{"compound": "tetragonal CsLiHg2Br6", "space_group": "I4/mcm", "method": "r2SCAN+rVV10", "magnetic moment per atom [Bohr magnetons per atom]": 0.00}
{"compound": "monoclinic Ta2Ni3Ir2Pt", "space_group": "Pm", "method": "r2SCAN meta-GGA", "magnetic moment per atom [Bohr magnetons per atom]": 0.00}
{"compound": "KAg3TiTe4", "space_group": "P-43m", "method": "r2SCAN meta-GGA", "magnetic moment per atom [Bohr magnetons per atom]": 0.00}
{"compound": "tetragonal Mn4AgAu", "space_group": "P4/mmm", "method": "r2SCAN meta-GGA", "magnetic moment per atom [Bohr magnetons per atom]": 0.00}
{"compound": "orthorhombic Ca2Al2O5", "space_group": "Pmc21", "method": "r2SCAN meta-GGA", "magnetic moment per atom [Bohr magnetons per atom]": 0.00}
{"compound": "monoclinic PbZrSiO5", "space_group": "C2/c", "method": "r2SCAN+rVV10", "magnetic moment per atom [Bohr magnetons per atom]": 0.00}
{"compound": "BaNi2S3", "space_group": "Cmcm", "method": "r2SCAN meta-GGA", "remark": "the magnetic order is undecided", "magnetic moment per atom [Bohr magnetons per atom]": 0.00}
{"compound": "hexagonal BaCu", "space_group": "P63/mmc", "method": "r2SCAN meta-GGA", "magnetic moment per atom [Bohr magnetons per atom]": 0.00}